Calculated properties

formula & space group & case & functional & remark & result & expt. \\
\hline
NaV2O5 & Cmcm & - & r2SCAN+rVV10 & - & net moment 0.12 μB per atom & - \\
MgZnW2O8 & P2 & - & MACE-MPA-0 (machine-learned potential) & without LO-TO splitting & top optical phonon 849 cm⁻¹ & - \\
zinc-blende GaP & F-43m & on the lattice of AlP & LDA & - & calculated band gap 1.43 eV & unstrained GaP (F-43m): band gap = 2.24 eV (300 K) \\
Bi (bismuth) & P4/nmm & under an applied pressure of 1.5 GPa & SCAN & doubtful & density of states within about 0.2 eV of the Fermi level 0.535 states/eV per atom; mean Fermi velocity 14.28 10⁵ m/s & - \\